First-principles data

orthorhombic ZrSnSe4 (#31) by rVV10 → bulk modulus B 34 GPa
hexagonal Ti2CoGa3 (#194) by PET-OMat-S (machine-learned potential) → bulk modulus B 132 GPa
triclinic SrAu2SnSe3S (#1) by PET-MAD-S 1.6 (machine-learned potential) → bulk modulus B 25 GPa
monoclinic Ti2Cr2C3 (#12) by SevenNet-0 (machine-learned potential) → bulk modulus B 162 GPa